First-principles data

KTaO₃ in Pm3̄m, Pm-3m perovskite, shear plane (001), shear direction [110], all other stresses zero; r²SCAN (remark: past the first instability in r2SCAN); volume strain εV under 28% applied shear strain 0.0 %; volume strain εV under 31.5% applied shear strain 0.3 %; volume strain εV under 35% applied shear strain 0.7 %; volume strain εV under 38.5% applied shear strain 1.5 %; volume strain εV under 42% applied shear strain 2.6 %; volume strain εV under 45.5% applied shear strain 4.0 %
amorphous form of Ga₂O₃, Ga atom (bonded to 5 O; to 6 O without the defect; 2.27 Å from the defect) at interstitial H (charge -1; as a hydroxyl; nearest metals Ga at 2.3 Å, Ga at 2.3 Å, Ga at 2.4 Å, Ga at 2.5 Å and Ga at 2.9 Å); LAK on r2SCAN geometries (remark: such values missed their lab check; a learned potential made the glass; metals trap two of the electrons; includes a lasting rearrangement of the glass); NQCC C_Q for Ga-71 18.8 MHz
4H-SiC, phosphorus at the silicon position adjacent to titanium at the silicon position, charge-state-specific ground-state geometry; HSE (remark: not checked against measurements); (+/0) charge transition level above the VBM 2.44 eV; pressure coefficient of the (+1/0) transition level relative to the valence band maximum 13 meV/GPa; rate of change with pressure of EC − ET for the (+1/0) level -10 meV/GPa
hexagonal La₂O₃ in P3̄m1, antimony at the lanthanum position, charge -1, spin 1/2, about Cs symmetry, nucleus: La with 7 O at 2.33 to 2.79 Å, 3.93 Å from the atom with the most spin; PBEsol on HSE06 geometries (remark: this charge is never the stable one); spin-up minus spin-down electron count in the atom's Voronoi cell 0.005 electrons
reaction HfH(cyclo[CCHCHCHCH])(NH)Cl* → HfH(cyclo[CCHCHCHCH])Cl* + NH* on Hf/N-terminated HfN(100); RPBE//rev-vdW-DF2 (remark: this method puts whole depositions too far uphill); reaction energy for separately adsorbed reactants and products 0.80 eV
Si(100)-(2×1), with one H on each dimer atom, reaction Si-H* + Sn(iPr)(NMe2)3 → Si-Sn(iPr)(NMe2)2* + HNMe2 (ligand exchange on a hydrogen-ended surface), 1.18 nm² cell; HSE06-D3(BJ)//r2SCAN+rVV10 with a ωB97M-V cluster correction (remark: not checked against measurements); energy barrier relative to the adsorbed reactants 0.60 eV; energy of the activated complex with the isolated reactants taken as zero -0.15 eV; reverse activation barrier Ea,r with respect to the adsorbed products 0.35 eV
Co(0001) clean surface, reaction WF6 → WF5* + F* (dissociative adsorption), 0.84 nm² supercell; rev-vdW-DF2//r2SCAN+rVV10 (remark: r2SCAN+rVV10 missed its lab check on barriers; a higher saddle may lie on the way; the saddle covers only a later part of the step; the saddle covers only part of the step); reverse barrier 0.20 eV
ferroelectric LiTaO₃, phosphorus at the tantalum position, under the most favourable growth conditions for the dopant, Δμ_P = -0.16 eV and Δμ_Ta = -1.93 eV relative to the elemental phases; r2SCAN with HSE06 band edges (remark: not checked against measurements); defect formation energy at the valence band maximum (q = -2) 11.95 eV; defect formation energy at mid-gap 3.20 eV
monoclinic ZrO2 in P21/c, Pt on Zr's site, charge +1, spin 1/2, about C1 symmetry, nucleus: O with 1 Pt at 1.93 Å and 2 Zr at 2.34 to 2.38 Å, with the most spin; HSE; isotropic ¹⁷O HFCC -49.4 MHz; uniaxial hyperfine constant b of the oxygen-17 nucleus (A∥ = a + 2b) -97.1 MHz; ¹⁷O quadrupole coupling constant 9.87 MHz; quadrupolar asymmetry parameter ηQ 0.53; spin-up minus spin-down electron count in the atom's Voronoi cell 0.631 electrons; site-projected net spin of s character (PAW sphere) 0.011 electrons
acetic acid adsorbed on AlN(10-10), with one F on each top Al and one H on each top N, coverage 1.08 per nm², intact; rev-vdW-DF2//r2SCAN+rVV10 (remark: not checked against measurements); Ead (negative values indicate attraction to the surface) -0.79 eV
SiO2 on relaxed Si0.25Ge0.75(001), O atom (bonded to 2 Si at 1.61 Å with an angle of 135°; 3.5 Å from the defect's centre; 2.2 Å into the amorphous SiO2 from the interface) at a Ge dangling bond (backed by two Ge and one Si) with added F (charge 0; 0.2 Å into the amorphous SiO2 from the interface) in a stack; HSE06 ΔSCF (remark: atoms' shifts narrowly missed their lab check; one small model of the interface; the alloy is an ordered stand-in); O 1s chemical shift from the average binding energy in the bulk-like region of the amorphous SiO₂ in the absence of the defect -0.57 eV
Al(N(CH3)2)3 adsorbed on Al-terminated RuAl(100) precovered with 1.9 dmbd per nm², 1.61 nm² cell, dmbd: 2,3-dimethylbutadiene; r2SCAN+rVV10//rev-vdW-DF2 (remark: the same calculation in rev-vdW-DF2 missed its lab check on clean surfaces); adsorption energy, with more negative values meaning stronger binding -0.76 eV
luzonite-type Ga₃AlAs₄, lead at the aluminum position, ordered phase of the alloy; DD-RSH-CAM (remark: this method missed its lab check); max. stable charge state q 1 e; q_min (lowest stable charge state) -1 e
Ge₄SeS₃ in P1̄, carbon at the germanium position, ordered alloy, Wyckoff position 2i with 2 S and 1 Se neighbors at an average distance of 2.47 Å; DD-RSH-CAM; r_min(C–S), charge state q = -1 1.71 angstrom; displacement of C from the lattice site in charge state -1 1.49 angstrom; r_min(C–S), charge state q = -2 1.72 angstrom; displacement of C from the lattice site in charge state -2 1.36 angstrom
bare (101̄0) face of GaN, O atom (bonded to C; O-C 1.14 Å; one of 2 alike) of intact adsorbed W(CO)6, coverage = 1.01/nm2; r2SCAN on r2SCAN+rVV10 geometries (remark: at best metastable, as a reacted form is lower); initial-state Bader charge of O (no core hole) -1.12 e
the reaction HCOOH* → HCO* + OH* on Mo(110) precovered with 2.3 (Cp) per nm², 1.75 nm² cell; rev-vdW-DF2 (remark: not checked against measurements); reaction energy for separately adsorbed reactants and products -1.28 eV
β-Si₃N₄(0001) with 6.0 NH₂/nm² and 6.0 NH/nm², band of the wag of NH2 bonded to Hf and Si (one mode per cell) at the reacting site after the step N-H* + Hf(NEtMe)4 → N-Hf(NEtMe)3* + HNEtMe, 1.5 nm² surface cell; r2SCAN+rVV10 (remark: not checked against measurements; the product may have lower forms); out-of-plane IR intensity per cell 27 km/mol
H at the Σ3 (112)[11̄0] symmetric tilt grain boundary (coherent twin) in bcc W, solute coverage 1.36 atoms/nm²; GGA-PBEsol (remark: the same calculation in r2SCAN missed its lab check); segregation energy at the most stable site, relative to the most stable site in bulk W (negative = bound) -0.67 eV
TiSi₂ in Cmcm, C49 (a < c < b), (010)/[001] shear system, other stresses relaxed; r²SCAN; volume strain εV under 18.5% applied shear strain 4.1 %; volume strain εV under 19.2% applied shear strain 4.4 %; volume strain εV under 20.1% applied shear strain 4.7 %; volume strain εV under 21% applied shear strain 5.1 %
bixbyite In₂O₃ in Ia3̄, arsenic interstitial, in the q = +3 charge state; PBEsol (partly with r2SCAN force constants) + T-matrix (remark: not checked against measurements; the defect's scattering is probably a little low; a charged defect's resonance can depend on the cell's size; rough, as an atom is too loosely held to be harmonic); lowest-lying phonon scattering resonance frequency, phase-shift derived, sharp or broad 0.83 THz
amorphous gallium-zinc oxide (5:1 Ga:Zn), O atom (of a hydroxyl; neighbours Ga at 1.92 Å (which has 5 O), Ga at 1.95 Å (4 O); H at 0.989 Å; 0.99 Å from the defect) at interstitial H (charge +1; as a hydroxyl; nearest metals Ga at 2.4 Å, Ga at 2.4 Å, Ga at 2.4 Å, Ga at 2.5 Å and Ga at 2.9 Å), broadening of 1 eV, energy axis shifted so the ZnO peak matches experiment; r2SCAN with half a core hole (remark: not checked against measurements; a learned potential made the glass); σ_peak (O K-edge absorption, 1st of 2 peaks) 0.68 Mb; cross section at the 2nd of 2 maxima in the O K-edge NEXAFS 1.79 Mb
single-layer SiS with the SnS-type structure, without the polar distortion, lattice held at that of the polar form; r²SCAN (remark: not checked against measurements; the gap closes away from the polar form, so it's sensitive to the k-mesh; the gap closes, so it's sensitive to the k-mesh); relative energy (polar phase set to zero) 1608.24 meV per 4-atom cell
(100) face of ZnCl₂ in the δ phase, reaction Zn* + 2 Cl* + 2 PEt3(g) → Zn vacancy + ZnCl2(PEt3)2(g) at a top Zn atom (originally bonded to 4 Cl), 1.82 nm² supercell; RPBE//r2SCAN+rVV10 (remark: not checked against measurements); overall ΔE per removed atom -0.04 eV
6-cation-layer unsupported (101) slab of anatase TiO₂ (space group I41/amd), 2×1, bare, 1 Si for Ti per cell (39 Å²), dopants in the cation layer just beneath the outermost one; LDA on r2SCAN+rVV10 geometries (remark: the same calculation in r2SCAN+rVV10 missed its lab check); seg. energy vs. mid-slab position (negative = favourable) -0.069 eV per Si
TaN in P-62m, dissolved Au, rich limits set by the pure elements or spontaneous vacancies, ignoring other compounds; RPBE on r2SCAN geometries (remark: not checked against measurements; may not be converged with the cell's size; this route is in doubt); Ta-rich equilibrium activation enthalpy of interstitial diffusion, with its most stable site as the zero of energy 7.35 eV; N-rich equilibrium activation enthalpy of interstitial diffusion, with its most stable site as the zero of energy 9.31 eV
InAlP2 (P-4m2) with Zn on 6.25% of the In sites (6.8×10²⁰ cm⁻³), ordered alloy, periodic array of neutral dopants, at the undoped r2SCAN lattice, no spin-orbit coupling; HSE06 on r2SCAN geometries (remark: not checked against measurements); p/NA 1; calculated band gap of the pristine host 2.266 eV
amorphous indium-zinc oxide (5:1 In:Zn), Zn atom (neighbours O at 1.96, 2.05, 2.12 and 2.30 Å; H at 1.74 Å; nearest metal Zn at 2.82 Å; 1.74 Å from the defect) at an O vacancy holding one H (charge +1; as H on metal; the missing O was bonded to 2 In and 1 Zn; nearest metals Zn at 1.9 Å, In at 2.2 Å, In at 2.5 Å, Zn at 3.2 Å and In at 3.2 Å); HSE06 ΔSCF on r2SCAN geometries (remark: not checked against measurements; a learned potential made the glass; without the cell's charged background, about 0.2 eV higher per unit of positive charge); zinc 2p core-level binding energy minus its mean value in the film without defects 0.48 eV
Al₇BN₈ in Cm, platinum at the boron position, ordered phase of the alloy; G0W0@r2SCAN + r2SCAN relaxation energies (remark: spin-orbit coupling matters here, and is left out; less sure for a partly filled d or f shell; the host's gap may be too narrow; not converged with the cell's size; not checked against measurements); (0/-) charge transition level above the VBM 2.62 eV; (-/2-) charge transition level above the VBM 3.41 eV; (2-/3-) charge transition level above the VBM 4.23 eV
reaction Rh(acac)(cod)* → Rh(acac)* + cod* on Rh(111) precovered with 23.5 B per nm², 1.57 nm² cell, acac: acetylacetonate, cod: 1,5-cyclooctadiene; optB88-vdW//rev-vdW-DF2 (remark: the same calculation in rev-vdW-DF2 missed its lab check on clean surfaces' barriers; the surface itself rearranges; an adsorbed state may be short-lived; the layer has a lower arrangement that the search missed; the barrier may be far too high, as the path may not begin at the reactant's lowest pose; the layer rearranges into a higher form than its reference, and a lower one may exist; the search may have missed a lower arrangement of the layer; the path may rise further; only an estimate, as no saddle converged); forward activation barrier from the adsorbed reactant 0.72 eV
MgAl₂O₄ spinel in Fd3̄m, manganese at the aluminum position; r²SCAN; Bader charge of the Mn atom in charge state +1 2.00 e; Bader charge of the Mn atom in charge state 0 1.80 e; Bader charge of the Mn atom in charge state -1 1.47 e
amorphous In-Ga-Zn oxide (In:Ga:Zn = 2:1:2), O atom (bonded to 4 Zn at 1.92 to 1.98 Å), defect-free, quenched sample 6; HSE06 on r2SCAN geometries (remark: such values missed their lab check; a learned potential made the glass); oxygen-17 quadrupolar coupling C_Q -1.47 MHz
a-In–Ga–Zn–O with cation ratio In:Ga:Zn = 5:1:6, Zn atom (bonded to 4 O; 2.53 Å from the defect) at interstitial H (charge -1; as H on metal; nearest metals Zn at 1.7 Å, Zn at 1.9 Å, In at 2.3 Å, Zn at 2.5 Å and Zn at 3.1 Å); HSE06 on r2SCAN geometries (remark: such values missed their lab check; a learned potential made the glass; usually not the lowest form at this charge; includes a lasting rearrangement of the glass); ⁶⁷Zn quadrupolar coupling constant C_Q -17.3 MHz